First-principles data

According to LAK on r2SCAN geometries, an O atom (bonded to 1 In, 1 Ga and 1 Zn; to 1 In, 1 Ga and 2 Zn without the defect; 2.77 Å from the defect) at interstitial H (charge +1; as a hydroxyl; nearest metals Zn at 2.3 Å, Zn at 2.6 Å, Zn at 2.6 Å, Zn at 2.7 Å and Ga at 2.8 Å) in amorphous-phase InGaZnO4 (remark: such values missed their lab check; a learned potential made the glass) has a ¹⁷O quadrupole coupling C_Q (eQV_zz/h) of 3.81 MHz.